First-principles data

* Zr3IrGa5 in P-62m: PBEsol K_0 141 GPa